Computed values

Within LDA, the FeB-type TiSi(001) surface (9.8 Å thick film) is found to have a surface energy σ of 2.85 J/m2.
Ga₁₀SbP₇As₂ [Pm] was studied in PET-MAD-S 1.6 (machine-learned potential), where its modulus of rigidity (Hill average) equals 44.65 GPa, its polycrystalline Young's modulus (Hill) equals 110.8 GPa, its maximum phonon frequency at Γ (simulation cell) equals 377.3 1/cm and its ΔE_mix vs. R3m Ga₅P₄As and R3m Ga₅Sb₄As equals 22.67 meV per atom.
The (0001) surface of InGaO3 [R-3] (4.7 Å film) was studied in PBEsol, where its mean nearest-neighbor separation equals 1.995 Å, its slab thickness d between the centres of the outermost atoms equals 3.038 Å and its minimum distance between any two atoms equals 1.992 Å.
Within r2SCAN+SOC, the SrRu₂As₂(100) surface [I4/mmm] (4.2 Å thick film) (remark: doubtful) is found to have an average DOS within approximately ±0.2 eV of the Fermi level of 0.588 states/eV per atom.
Within RPBE, the neutral Pd vacancy in SrPd₂Ge₂ [I4/mmm] (25-atom simulation cell) is found to have an average DOS within approximately ±0.4 eV of the Fermi level of 0.551 states/eV per atom.
Within PBE, In₅Sb₃ [I4/mmm] (remark: doubtful: the cell and its end members may not have kept one structure) is found to have an enthalpy of mixing ΔH_mix with respect to pure I4/mmm indium and I4/mmm antimony of -35.91 meV per atom.
A sheet of SnGeSe4 [P2/m] (3 layers) was studied in rev-vdW-DF2 (remark: doubtful), where its average DOS within approximately ±0.2 eV of the Fermi level equals 0.128 states/eV per atom.
Within PBE+D3(BJ), the beta-Si₃N₄(0001) surface [P6₃/m] (7.3 Å thick film) is found to have a VBM depth below vacuum of 5.97 eV.
Within r²SCAN, a neutral Mn self-interstitial in MnAs₂O₆ [P-31m] (27-atom simulation cell) is found to have a total spin magnetic moment of the cell of 20 μ_B and a maximum local spin moment of 4.539 μ_B.
Within PBEsol, Sb substituting for Sn (site 2 of 2) in SnC [P6₃mc] (1 out of 16) (remark: doubtful) is found to have a ΔE_sub of 1.55 eV.
Within LDA, a neutral Sb-on-In antisite defect in InSb-I (supercell of 32 atoms, under antimony-rich conditions) (remark: doubtful: it includes the strain energy of another functional's geometry) is found to have a defect formation enthalpy ΔHf of 0.99 eV.
Si substituting for As (site 3 of 3) in In₂PAs [P3m1] (8.33% Si substitution) was studied in HSE06 (remark: doubtful), where its calculated max. energy gap near EF equals 0.502 eV, its total spin magnetic moment of the cell equals 0.000 μ_B and its maximum local spin moment equals 0.000 μ_B.